Computed values

We ran DFT (r2SCAN) on the Ge_Si–Ge_Si complex in beta-trisilicon tetranitride [P6_3/m] (defect charge of -2) and found that its QTAIM charge of a single N atom 1.0 Å away from the defect centre is -1.87 e, its QTAIM charge of a single N atom 2.0 Å away from the defect centre is -2.15 e, its partial charge q from Bader analysis of one N atom 2.6 Å away from the defect center, the lower in signed value of 2 types there is -2.23 e, its average Bader charge of 2 N atoms 2.6 Å from the defect center (higher-valued of 2 types at that distance) is -2.15 e, its mean QTAIM charge q(Si) of 2 atoms 2.6 Å from the centre of the defect is 3.10 e and its QTAIM charge of a single N atom 3.1 Å away from the defect centre is -2.10 e.